We ran rev-vdW-DF2 on the band of the O-H stretch of weakly hydrogen-bonded OH bonded to Hf and Si (one mode per cell) at the reacting site after the step In-O-H* + HfCl4 → In-O-HfCl3* + HCl (earlier: InMe3 binds at O-H and loses Me as CH4, then H2O replaces the grafted group's Me with OH, releasing CH4 (twice)) on α-cristobalite SiO2(101) slab bearing 4.9 single silanols (≡Si-OH) per square nanometer of surface (1.6 nm² cell) (remark: the product may have lower forms) and found that its avg. bond length (stretching bonds) is 1.000 Å.